Calculations on the gas-phase dissociative electron attachment e⁻ + SnEt2 → SnEt⁻ + C2H5 with ωB97M-V//ωB97X-D3(BJ) (remark: not checked against measurements) yield a thermochemical threshold energy at 0 K of 1.28 eV.
Calculations on the gas-phase ion-pair formation e⁻ + SnF → Sn⁺ + F⁻ + e⁻ with B2GP-PLYP-D3(BJ)//ωB97X-D3(BJ) (remark: not checked against measurements) yield a thermochemical threshold energy at 0 K of 8.61 eV.